With DFT-r2SCAN, we obtain for orthorhombic Ge4Se3S(110) [Pmn2_1] (Se-terminated, with Ge beneath) a displacement of surface selenium atoms away from the middle of the slab of -0.01 angstrom. Calculations on tetragonal Pu(IO3)4(110) [P4_2/n] (O-terminated, with I2O2 beneath) with r2SCAN+rVV10 yield a displacement of surface oxygen atoms away from the middle of the slab of 0.06 angstrom. With DFT-r2SCAN, we obtain for cubic V3Si(100) (terminated by a half-occupied layer of V, with V2Si beneath) a displacement of surface vanadium atoms away from the middle of the slab of 0.03 angstrom. Calculations on monoclinic HgGeSe(100) [C2/m] (Hg-terminated, with Ge beneath) with r2SCAN+rVV10 yield a displacement of surface mercury atoms away from the middle of the slab of 0.23 angstrom. Calculations on tetragonal TiSn2O4(100) [P4_2/mbc] (terminated by Sn (out of SnO2), with 2 O (out of SnO2) and Sn beneath) with DFT-r2SCAN yield a displacement of surface tin atoms away from the middle of the slab of -0.20 angstrom. Calculations on the (0001) surface of WS2 [P-6m2] (ending in S over W) with r2SCAN+rVV10 yield a displacement of surface sulfur atoms away from the middle of the slab of 0.00 angstrom. With DFT-r2SCAN, we obtain for cubic perovskite CsYbF3(110) (terminated by a half-occupied layer of F, with CsYbF beneath) a displacement of surface fluorine atoms away from the middle of the slab of -0.28 angstrom. With r2SCAN+U, we obtain for rutile-type NiF2(110) (F-terminated, with Ni2F2 beneath) a displacement of surface fluorine atoms away from the middle of the slab of -0.03 angstrom. With r2SCAN+rVV10, we obtain for triclinic C10H8CdClN3O2(100) [P-1] (terminated by a half-occupied layer of H, with H beneath) a displacement of surface hydrogen atoms away from the middle of the slab of 0.02 angstrom. With DFT-r2SCAN, we obtain for the (001) surface of CePtAl2 [Cmcm] (ending in Al over CePt) a displacement of surface aluminum atoms away from the middle of the slab of -0.16 angstrom. Calculations on cubic HgF2(331) [Fm-3m] (F-terminated, with Hg beneath) with DFT-r2SCAN yield a displacement of surface fluorine atoms away from the middle of the slab of -0.02 angstrom. With DFT-r2SCAN, we obtain for orthorhombic Sc7Te(010) [Cmcm] (terminated by 2 Sc, with Sc2Te beneath) a displacement of surface scandium atoms away from the middle of the slab of -0.18 angstrom. With DFT-r2SCAN, we obtain for tetragonal BaPdAuIn2(101) [P4/nmm] (Au-terminated, with In beneath) a displacement of surface gold atoms away from the middle of the slab of -0.33 angstrom. With DFT-r2SCAN, we obtain for monoclinic Sm2OS2(001) [P2_1/c] (S-terminated, with S and O beneath) a displacement of surface sulfur atoms away from the middle of the slab of -0.04 angstrom. Calculations on tetragonal MnGaSn(101) [I4/mmm] (terminated by a half-occupied layer of Ga, with a half-occupied layer of Mn, a half-occupied layer of Ga and Sn beneath) with DFT-r2SCAN yield a displacement of surface gallium atoms away from the middle of the slab of -0.18 angstrom. Calculations on the (20-1) surface of MnNb2Te6 [C2/m] (ending in Te over 2 Te) with r2SCAN+rVV10 yield a displacement of surface tellurium atoms away from the middle of the slab of -0.01 angstrom. Calculations on orthorhombic Cs4Zn3F10(111) [Cmce] (CsF2-terminated, with CsF beneath) with DFT-r2SCAN yield a displacement of surface fluorine atoms away from the middle of the slab of -0.20 angstrom and a displacement of surface cesium atoms away from the middle of the slab of -0.04 angstrom. Calculations on triclinic CoIn2(11-1) [P-1] (In-terminated, with Co beneath) with DFT-r2SCAN yield a displacement of surface indium atoms away from the middle of the slab of 0.10 angstrom. With DFT-r2SCAN, we obtain for monoclinic Ba6Ga2O(10-1) [P2_1/c] (Ba-terminated, with Ba and Ba beneath) a displacement of surface barium atoms away from the middle of the slab of -0.04 angstrom. Calculations on monoclinic CaCoN3(001) [C2/m] (N-terminated, with N beneath) with DFT-r2SCAN yield a displacement of surface nitrogen atoms away from the middle of the slab of -0.42 angstrom. With DFT-r2SCAN, we obtain for the (100) surface of ScGeO [P4/nmm] (ending in half a plane of ScGeO over ScGeO) a displacement of surface scandium atoms away from the middle of the slab of -0.22 angstrom, a displacement of surface germanium atoms away from the middle of the slab of -0.11 angstrom and a displacement of surface oxygen atoms away from the middle of the slab of -0.11 angstrom. With DFT-r2SCAN, we obtain for the (011) surface of TbAl4 [Imma] (ending in half a plane of Al over Tb) a displacement of surface aluminum atoms away from the middle of the slab of -0.67 angstrom. With DFT-r2SCAN, we obtain for the (10-11) surface of Tl [P63/mmc] (ending in Tl over Tl) a displacement of surface thallium atoms away from the middle of the slab of -0.03 angstrom. Calculations on trigonal LaPdSbO6(10-12) [P-31c] (terminated by 2 O, with 2 O and PdSb beneath) with DFT-r2SCAN yield a displacement of surface oxygen atoms away from the middle of the slab of 0.00 angstrom.